DFT results

[PET-OMat-S (machine-learned potential)] Cs4Au6S5 [P31m]: formation energy from the elements = -0.7 eV/atom
[SCAN] HfSiC2 [P63mc] (remark: doubtful: it includes the strain energy of another functional's geometry): formation energy from the elements = -0.2 eV/atom
[SevenNet-0 (machine-learned potential)] rock salt tin selenide (remark: doubtful: it includes the strain energy of another functional's geometry): formation energy from the elements = -0.4 eV/atom; vs measured: SnSe (Pnma): formation enthalpy = -88.7 kJ/mol (298.15 K)
[LDA] trigonal Al2 Cu1 Ru3 [P-3m1] (remark: doubtful: it includes the strain energy of another functional's geometry): formation energy from the elements = -0.2 eV/atom